With r2SCAN+rVV10, we obtain for Hg3Se2Cl2 in I213 a change of the mean refractive index with pressure of 43.81 10⁻³ per GPa, a largest acousto-optic figure of merit for longitudinal sound of 165.5 10⁻¹⁵ s³/kg and a largest Brillouin figure n⁷p²/ρv of 1224.8 10⁻⁹ m² s/kg.
With r²SCAN, we obtain for LiLaF4 in I41/a a change of the mean refractive index with pressure of 3.69 10⁻³ per GPa, a largest stress-optic coefficient of 8.03 per TPa, a largest acousto-optic figure of merit for longitudinal sound of 1.21 10⁻¹⁵ s³/kg and a largest Brillouin figure n⁷p²/ρv of 35.7 10⁻⁹ m² s/kg.
With r2SCAN+rVV10, we obtain for LiAs3O4Cl2 in P1 a change of the mean refractive index with pressure of 31.56 10⁻³ per GPa, a largest stress-optic coefficient of 20.65 per TPa, a largest acousto-optic figure of merit for longitudinal sound of 53.6 10⁻¹⁵ s³/kg and a largest Brillouin figure n⁷p²/ρv of 1272.4 10⁻⁹ m² s/kg.
Calculations on Cs2P2Se6 in Immm with r2SCAN+rVV10 yield a change of the mean refractive index with pressure of 160.99 10⁻³ per GPa, a largest stress-optic coefficient of 141.8 per TPa, a largest acousto-optic figure of merit for longitudinal sound of 572.18 10⁻¹⁵ s³/kg and a largest Brillouin figure n⁷p²/ρv of 4926.6 10⁻⁹ m² s/kg.
Calculations on ZrOS in Pnma with r2SCAN+rVV10 yield a change of the mean refractive index with pressure of 3.82 10⁻³ per GPa, a largest stress-optic coefficient of 14.46 per TPa, a largest acousto-optic figure of merit for longitudinal sound of 5.44 10⁻¹⁵ s³/kg and a largest Brillouin figure n⁷p²/ρv of 323 10⁻⁹ m² s/kg.
Calculations on CsIO3 in I-43m with r2SCAN+rVV10 yield a change of the mean refractive index with pressure of 38.94 10⁻³ per GPa, a largest stress-optic coefficient of 42.1 per TPa, a largest acousto-optic figure of merit for longitudinal sound of 101.86 10⁻¹⁵ s³/kg and a largest Brillouin figure n⁷p²/ρv of 804.1 10⁻⁹ m² s/kg.
Calculations on Si2O3F2 in Cc with r2SCAN+rVV10 yield a change of the mean refractive index with pressure of 22.27 10⁻³ per GPa, a largest stress-optic coefficient of 7.4 per TPa, a largest acousto-optic figure of merit for longitudinal sound of 10.96 10⁻¹⁵ s³/kg and a largest Brillouin figure n⁷p²/ρv of 130.8 10⁻⁹ m² s/kg.
With r2SCAN+rVV10, we obtain for Tl3BaInI6 in I4mm a change of the mean refractive index with pressure of 62.00 10⁻³ per GPa, a largest stress-optic coefficient of 87 per TPa, a largest acousto-optic figure of merit for longitudinal sound of 152.64 10⁻¹⁵ s³/kg and a largest Brillouin figure n⁷p²/ρv of 1371.4 10⁻⁹ m² s/kg.
With r2SCAN+rVV10, we obtain for ordered Cs0.5Rb0.5ClF in I4mm a change of the mean refractive index with pressure of 20.66 10⁻³ per GPa, a largest stress-optic coefficient of 38.8 per TPa and a largest acousto-optic figure of merit for longitudinal sound of 30.73 10⁻¹⁵ s³/kg.
Calculations on Tl2(IO3)I in P-1 with r2SCAN+rVV10 yield a change of the mean refractive index with pressure of 62.49 10⁻³ per GPa, a largest stress-optic coefficient of 53.91 per TPa, a largest acousto-optic figure of merit for longitudinal sound of 148.8 10⁻¹⁵ s³/kg and a largest Brillouin figure n⁷p²/ρv of 1468.2 10⁻⁹ m² s/kg.
With r2SCAN+rVV10, we obtain for CaAl2Te4 in I422 a change of the mean refractive index with pressure of 45.52 10⁻³ per GPa, a largest stress-optic coefficient of 34.93 per TPa, a largest acousto-optic figure of merit for longitudinal sound of 105 10⁻¹⁵ s³/kg and a largest Brillouin figure n⁷p²/ρv of 2475.8 10⁻⁹ m² s/kg.
With r2SCAN+rVV10, we obtain for Cs2Te3 in Cmc21 a change of the mean refractive index with pressure of 282.19 10⁻³ per GPa, a largest stress-optic coefficient of 312.2 per TPa, a largest acousto-optic figure of merit for longitudinal sound of 3193.53 10⁻¹⁵ s³/kg and a largest Brillouin figure n⁷p²/ρv of 34492.5 10⁻⁹ m² s/kg.
Calculations on Cs3AuTe2 in R-3c with r2SCAN+rVV10 yield a change of the mean refractive index with pressure of 55.88 10⁻³ per GPa, a largest acousto-optic figure of merit for longitudinal sound of 284.2 10⁻¹⁵ s³/kg and a largest Brillouin figure n⁷p²/ρv of 851.9 10⁻⁹ m² s/kg.
With r2SCAN+rVV10, we obtain for LiAuI2 in C2/c a change of the mean refractive index with pressure of 119.19 10⁻³ per GPa, a largest acousto-optic figure of merit for longitudinal sound of 540.8 10⁻¹⁵ s³/kg and a largest Brillouin figure n⁷p²/ρv of 2689.6 10⁻⁹ m² s/kg.
Calculations on Li2Ti8O17 in C2/m with r2SCAN+rVV10 yield a change of the mean refractive index with pressure of 2.11 10⁻³ per GPa, a largest acousto-optic figure of merit for longitudinal sound of 2.84 10⁻¹⁵ s³/kg and a largest Brillouin figure n⁷p²/ρv of 263.1 10⁻⁹ m² s/kg.
Calculations on Rb2BiS2F in P-3m1 with r2SCAN+rVV10 yield a change of the mean refractive index with pressure of 8.62 10⁻³ per GPa, a largest stress-optic coefficient of 41.8 per TPa, a largest acousto-optic figure of merit for longitudinal sound of 10.65 10⁻¹⁵ s³/kg and a largest Brillouin figure n⁷p²/ρv of 362 10⁻⁹ m² s/kg.
With r2SCAN+rVV10, we obtain for LiGeBr3 in P1 a change of the mean refractive index with pressure of 157.88 10⁻³ per GPa, a largest stress-optic coefficient of 215.8 per TPa, a largest acousto-optic figure of merit for longitudinal sound of 2226.3 10⁻¹⁵ s³/kg and a largest Brillouin figure n⁷p²/ρv of 10205.1 10⁻⁹ m² s/kg.
With r2SCAN+rVV10, we obtain for hexagonal antiperovskite Ba3SbN in P63/mmc a change of the mean refractive index with pressure of 26.27 10⁻³ per GPa, a largest stress-optic coefficient of 106.57 per TPa, a largest acousto-optic figure of merit for longitudinal sound of 46.3 10⁻¹⁵ s³/kg and a largest Brillouin figure n⁷p²/ρv of 2500.9 10⁻⁹ m² s/kg.
Calculations on K3Cu3P2 in R-3m with r2SCAN+rVV10 yield a change of the mean refractive index with pressure of 44.56 10⁻³ per GPa, a largest stress-optic coefficient of 103.82 per TPa, a largest acousto-optic figure of merit for longitudinal sound of 188.9 10⁻¹⁵ s³/kg and a largest Brillouin figure n⁷p²/ρv of 1785 10⁻⁹ m² s/kg.
Calculations on SrZnSiSe4 in I222 with r2SCAN+rVV10 yield a change of the mean refractive index with pressure of 28.90 10⁻³ per GPa, a largest stress-optic coefficient of 16.1 per TPa, a largest acousto-optic figure of merit for longitudinal sound of 44.36 10⁻¹⁵ s³/kg and a largest Brillouin figure n⁷p²/ρv of 1200 10⁻⁹ m² s/kg.
With r²SCAN, we obtain for Na6MgO4 in P63mc a change of the mean refractive index with pressure of -4.31 10⁻³ per GPa, a largest stress-optic coefficient of 2.73 per TPa, a largest acousto-optic figure of merit for longitudinal sound of 1.07 10⁻¹⁵ s³/kg and a largest Brillouin figure n⁷p²/ρv of 30.3 10⁻⁹ m² s/kg.
With r2SCAN+rVV10, we obtain for Sr2NI in R-3m a change of the mean refractive index with pressure of 9.12 10⁻³ per GPa, a largest stress-optic coefficient of 8.4 per TPa, a largest acousto-optic figure of merit for longitudinal sound of 3.66 10⁻¹⁵ s³/kg and a largest Brillouin figure n⁷p²/ρv of 171.7 10⁻⁹ m² s/kg.
With r2SCAN+rVV10, we obtain for Na2HgSiS4 in I-4 a change of the mean refractive index with pressure of 13.41 10⁻³ per GPa, a largest acousto-optic figure of merit for longitudinal sound of 11.6 10⁻¹⁵ s³/kg and a largest Brillouin figure n⁷p²/ρv of 215.7 10⁻⁹ m² s/kg.
Calculations on Ra2AsBr in R-3m with r2SCAN+rVV10 yield a change of the mean refractive index with pressure of 29.52 10⁻³ per GPa, a largest stress-optic coefficient of 19.07 per TPa, a largest acousto-optic figure of merit for longitudinal sound of 78.7 10⁻¹⁵ s³/kg and a largest Brillouin figure n⁷p²/ρv of 750.4 10⁻⁹ m² s/kg.
Calculations on NASICON-type silver zirconium phosphate with r2SCAN+rVV10 yield a change of the mean refractive index with pressure of 0.93 10⁻³ per GPa, a largest stress-optic coefficient of 6.1 per TPa, a largest acousto-optic figure of merit for longitudinal sound of 0.39 10⁻¹⁵ s³/kg and a largest Brillouin figure n⁷p²/ρv of 24.8 10⁻⁹ m² s/kg.
Calculations on KHCl2 in Pnnm with r²SCAN yield a change of the mean refractive index with pressure of 31.05 10⁻³ per GPa, a largest stress-optic coefficient of 86.82 per TPa, a largest acousto-optic figure of merit for longitudinal sound of 24.83 10⁻¹⁵ s³/kg and a largest Brillouin figure n⁷p²/ρv of 392.1 10⁻⁹ m² s/kg.
Calculations on K3OI in Pm-3m with r2SCAN+rVV10 yield a change of the mean refractive index with pressure of 6.01 10⁻³ per GPa, a largest stress-optic coefficient of 3.2 per TPa, a largest acousto-optic figure of merit for longitudinal sound of 0.81 10⁻¹⁵ s³/kg and a largest Brillouin figure n⁷p²/ρv of 20.6 10⁻⁹ m² s/kg.
With r²SCAN, we obtain for sodium hydrosulfide in P21/m a change of the mean refractive index with pressure of 18.67 10⁻³ per GPa, a largest stress-optic coefficient of 46.38 per TPa and a largest acousto-optic figure of merit for longitudinal sound of 11.2 10⁻¹⁵ s³/kg.
Calculations on NaTlO in Cm with r2SCAN+rVV10 yield a change of the mean refractive index with pressure of 58.70 10⁻³ per GPa, a largest acousto-optic figure of merit for longitudinal sound of 154.64 10⁻¹⁵ s³/kg and a largest Brillouin figure n⁷p²/ρv of 1107.1 10⁻⁹ m² s/kg.
Calculations on CsGeBrCl2 in Cm with r2SCAN+rVV10 yield a change of the mean refractive index with pressure of 198.35 10⁻³ per GPa, a largest stress-optic coefficient of 219.92 per TPa, a largest acousto-optic figure of merit for longitudinal sound of 3370.6 10⁻¹⁵ s³/kg and a largest Brillouin figure n⁷p²/ρv of 14926.9 10⁻⁹ m² s/kg.
Calculations on Zn2P2O7 in C2/c with r2SCAN+rVV10 yield a change of the mean refractive index with pressure of 7.70 10⁻³ per GPa, a largest stress-optic coefficient of 9.3 per TPa, a largest acousto-optic figure of merit for longitudinal sound of 7.90 10⁻¹⁵ s³/kg and a largest Brillouin figure n⁷p²/ρv of 61.7 10⁻⁹ m² s/kg.
With r2SCAN+rVV10, we obtain for Ba2YCl7 in P21/c a change of the mean refractive index with pressure of 16.49 10⁻³ per GPa, a largest stress-optic coefficient of 3.18 per TPa, a largest acousto-optic figure of merit for longitudinal sound of 10.6 10⁻¹⁵ s³/kg and a largest Brillouin figure n⁷p²/ρv of 237.5 10⁻⁹ m² s/kg.